Calculated properties

Calculations on Ti interstitial inside the layer of free-standing monolayer 2H-MoSe2 with dielectric-dependent range-separated hybrid r²SCAN yield an equilibrium charge state at midgap of 0.00 e, a q_max (stable charge states) of 1 e and a smallest stable q (signed) of -1 e.
Calculations on Tc on Hf's site in monoclinic HfO2 (space group P21/c) (net spin 0 μB at charge -3 and 1 μB at charge -4, in a metastable form at charge -3) with r²SCAN (remark: one charge is never the lowest (negative U); a lower electronic state was found; this method missed its lab check) yield a (3−/4−) thermodynamic transition level above the valence band edge of 3.11 eV and a (3−/4−) thermodynamic transition level below the conduction band edge of 1.48 eV.
Calculations on a Zn atom (bonded to 3 O; to 4 O without the defect; 3.36 Å from the defect) at interstitial H (charge -1; as a hydroxyl; nearest metals Ga at 2.4 Å, Zn at 2.6 Å, In at 2.8 Å, Zn at 3.3 Å and Zn at 3.4 Å) in low-density amorphous InGaZnO4 (4.75 g/cm³) with LAK on r²SCAN geometries (remark: such values missed their lab check; a learned potential made the glass; metals trap two of the electrons, and in HSE06 such forms are almost never as stable as charge +1; includes a lasting rearrangement of the glass) yield a ⁶⁷Zn quadrupolar coupling constant C_Q of 48.5 MHz.
With DFT-LDA, we obtain for wurtzite-structure AlN with 37.5% of its cation sites occupied by Sc (stress-free, one quasi-random Al30Sc18N48 cell, uniform polarization reversal through the layered hexagonal structure) (remark: not checked against measurements; probably an upper bound) a transition-state energy for polarization switching, relative to the initial polar state of 29.3 meV per formula unit.
With r²SCAN+rVV10//rev-vdW-DF2, we obtain for the reaction CH3C(CH2)CHC(CH3)CH2O* → dmpd* + O* on Ru(10-11) (dmpd: 2,4-dimethylpentadienyl) (remark: the same calculation in rev-vdW-DF2 missed its lab check) an activation barrier relative to the adsorbed reactant of 0.75 eV.
Calculations on AlH(CH3) on Al-terminated θ-CuAl2(001) with 6.8 preadsorbed CH3 per nm² (1.46 nm² cell) with optB88-vdW//rev-vdW-DF2 (remark: the same calculation in rev-vdW-DF2 missed its lab check on clean surfaces; the surface itself rearranges; the layer rearranges into a higher form than its reference, and a lower one may exist) yield a formation energy relative to Al(s) and CH4(g) of 0.36 eV and a coverage-induced change in adsorption energy from the clean surface (positive if weaker) of 0.58 eV.
With r²SCAN+rVV10//rev-vdW-DF2, we obtain for the formation of SiN(C(CH3)(NCH(CH3)2))(CH(CH3)2)* and Cl* from SiClN(C(CH3)(NCH(CH3)2))(CH(CH3)2)* on the NiSi2(111) surface terminated by Si atoms (remark: the same calculation in rev-vdW-DF2 missed its lab check) an activation barrier relative to the adsorbed reactant of 0.64 eV.
With r²SCAN+rVV10, we obtain for the reaction Zr(CH3)3* + F* + CH4(g) → Zr(CH3)4* + HF(g) at a top Zr atom (originally bonded to 6 F) on β-ZrF4(100) (1.54 nm² cell) (remark: not checked against measurements) a reaction energy for uptake of the ligand of 3.13 eV.
With ωB97M-V//ωB97X-D3(BJ), we obtain for WO2Cl → WOCl + O (gas phase) (remark: not checked against measurements) a BDE at 0 K of 6.99 eV.
Calculations on a Sr vacancy in tetragonal strontium titanate (space group No. 140) (charge -1, spin 1/2, about C1 symmetry, nucleus: O with 2 Ti at 1.86 to 1.98 Å and 3 Sr at 2.68 to 2.83 Å, 2.79 Å from the atom with the most spin, mean of 2 alike) with HSE (remark: this charge is never the stable one; some of the distortion may be the host's own) yield an isotropic hyperfine interaction with the oxygen-17 nucleus of -3.50 MHz, a ¹⁷O anisotropic HFCC A_aniso (A∥ = A_iso + 2A_aniso) of -3.88 MHz, a ¹⁷O quadrupole coupling constant of -0.99 MHz, an asymmetry parameter of the electric-field-gradient (EFG) tensor of 0.83, a Voronoi spin population of the atom of 0.021 electrons and a net s-electron spin within the atom's projector augmented-wave sphere of 0.001 electrons.
With r²SCAN on HSE06 geometries, we obtain for Cl on N's site in wurtzite AlN (space group P63mc) (charge -1, spin 1/2, about Cs symmetry, nucleus: Al with 4 N at 1.87 to 1.90 Å, 5.22 Å from the atom with the most spin, mean of 2 alike) (remark: the sign means little, as η is near 1) a ²⁷Al quadrupolar coupling constant of -2.40 MHz.
Calculations on the reaction CH2* → CH* + H* on Al/Sc-terminated Al3Sc(111) with optB88-vdW//rev-vdW-DF2 (remark: the same calculation in rev-vdW-DF2 missed its lab check) yield an activation barrier relative to the adsorbed reactant of 1.29 eV.
Calculations on the HF-assisted hydrolysis of the Si–Cl bond in SiCl3-Cl in aqueous solution (3 further explicit waters, etchant at 1 mol/L, associative path) with PBE0-D3(BJ)/SMD//B3LYP-D4 (remark: this method missed its lab check) yield a Δ‡G at 25 °C (greatest increase from the reactants or any preceding local minimum) of 61.9 kJ mol⁻¹ and a common logarithm of the transition-state theory (TST) rate per bond per second in 1 molar etchant at 25 °C of 2.0.
With r²SCAN on r²SCAN+rVV10 geometries, we obtain for the reaction Si-O + CH3OH → Si-OCH3 + H-O of one molecule with one Si-O bond in a-SiO2 (at one 1.61 Å bond picked as typical, with the attacked Si bonded to 4 O, and the leaving O to 2 Si at an angle of 158° to the bond) (remark: barely checked against measurements; a learned potential made the glass; probably about 0.2 eV too low, to judge by coupled cluster on molecules) a transition-state energy relative to the gas-phase molecule and pristine glass of 1.64 eV and a reaction barrier measured from the molecule's most stable state beside the bond of 1.63 eV.
With r²SCAN with HSE06 band edges, we obtain for Hf on Ca's site in CaF2 (space group Fm-3m) (with the pure elements as reservoirs) (remark: not checked against measurements) an E_form (E_F at midgap) of -0.24 eV and a thermodynamically stable charge state at E_F = E_VBM + E_g/2 of 2 e.
With ωB97M-V//ωB97X-D3(BJ), we obtain for the gas-phase dissociation RhCp(PH3)⁺ → RhCp + PH3⁺ (remark: not checked against measurements) a fragmentation energy at 0 K of 5.13 eV.
Calculations on the gas-phase dissociation SiMe3Cl → SiMe3 + Cl with ωB97M-V//ωB97X-D3(BJ) (remark: not checked against measurements) yield a BDE at 0 K of 5.15 eV.
Calculations on the gas-phase dissociative ionization e⁻ + SnF4(PMe3) → SnF4⁺ + PMe3 + 2 e⁻ with r²SCAN-D4//ωB97X-D3(BJ) (remark: not checked against measurements) yield a 0 K thermochemical threshold energy of 15.15 eV.
With LAK on r²SCAN geometries, we obtain for an In atom (neighbours O at 2.11, 2.19, 2.20, 2.20, 2.21 and 2.62 Å; nearest metal Zn at 3.09 Å; 4.89 Å from the defect) at an O vacancy (charge +1; the missing O was bonded to 2 In and 2 Zn; nearest metals In at 2.3 Å, In at 2.3 Å, Zn at 2.7 Å, Zn at 3.1 Å and In at 3.7 Å) in non-crystalline In–Ga–Zn oxide with [In]:[Ga]:[Zn] = 2:1:2 (remark: not checked against measurements; a learned potential made the glass; it may ionize in a larger cell; the isotropic part lacks core polarization; this form is never the stable one in HSE06) a ¹¹⁵In hyperfine tensor average (A_xx + A_yy + A_zz)/3 of 236 MHz, a smallest-magnitude eigenvalue of the In-115 hyperfine matrix of 233 MHz, a ¹¹⁵In A-tensor principal value (middle by absolute value) of 234 MHz and a ¹¹⁵In hyperfine interaction along the principal axis of strongest coupling of 242 MHz.
Calculations on the reaction CHCC* → CCC* + H* on Si-terminated TaSi2(10-12) with harmonic transition-state theory on r²SCAN+rVV10//rev-vdW-DF2 (remark: the same calculation in rev-vdW-DF2 missed its lab check on barriers; the surface itself rearranges) yield a base-10 logarithm of the forward reaction rate constant in s⁻¹ at 200 °C of -0.1, a base-10 logarithm of the forward reaction rate constant in s⁻¹ at 300 °C of 2.2, a base-10 logarithm of the forward reaction rate constant in s⁻¹ at 400 °C of 3.9 and a log10(k_rev/s⁻¹) at 300 °C, per site at unit coverages of 3.8.
Calculations on an O atom (bonded to 2 In and 2 Zn at 2.01 to 2.19 Å) in a-InZnO (In:Zn = 1:1) (defect-free, quenched sample 3) with r²SCAN (remark: such values missed their lab check; a learned potential made the glass) yield a ¹⁷O quadrupolar coupling constant C_Q of -0.66 MHz and an EFG tensor asymmetry of 0.33.
Calculations on N-site O next to a Ga vacancy in wurtzite gallium nitride (space group No. 186) (charge -1, spin 1/2, about C1 symmetry, nucleus: Ga with 4 N at 1.92 to 1.95 Å, 1.92 Å from the atom with the most spin) with PBEsol on HSE06 geometries (remark: the isotropic part lacks core polarization) yield a ⁶⁹Ga isotropic hyperfine coupling of -78.5 MHz and a b(⁶⁹Ga) (axial hf term, A∥ = a + 2b) of 0.59 MHz.
Calculations on the reaction aniline → C6H6N* + H* (by C-H scission, on the surface's metal atoms) on bare (100) face of TiN (1.16 nm² cell, gas at 10 Pa) with transition-state theory on rev-vdW-DF2//r²SCAN+rVV10 (remark: this method missed its lab check on sticking probabilities) yield an activation energy of the reaction from the adsorbed state, from the local Arrhenius slope at 250 °C of 1.42 eV, a log10 k_fwd (k_fwd in s⁻¹, adsorbed reactant) at 250 °C of -1.0, a log10 of the rate constant of the reverse reaction in s⁻¹ at 250 °C of 7.6 and a log10 of the reaction probability at 250 °C of -8.4.
With r²SCAN+rVV10 on rescaled PBEsol geometries, we obtain for the crystal surface cut parallel to the (2 2 -1) plane of NiAl (nickel monoaluminide) (space group No. 221) (unreconstructed, vicinal to (110), second lowest-energy edge termination in PBEsol at midway chemical potentials, whose least coordinated atom is Ni with 7 neighbours, with 0.5 fewer Al atoms per period than the crystal and its terraces would have) (remark: not checked against measurements) a WF of 4.74 eV.